Calculated properties

Bi-doped AlN (P63mc, 2.78% of N sites substituted, 1.3×10²¹ cm⁻³), neutral dopants on a regular lattice, r2SCAN cell of the dopant-free crystal, SOC off
functional: HSE06 on r²SCAN geometries
remark: not checked against measurements
calculated mean energy of the lowest Bi p level in the gap (above the valence band edge): 1.89 eV
calculated bottom of the lowest Bi p level in the gap (above the valence band edge): 1.83 eV
calculated top of the lowest Bi p level in the gap (above the valence band edge): 1.94 eV
filling of the lowest Bi p level in the gap: 100 %
share on Bi of the lowest Bi p level in the gap: 46 %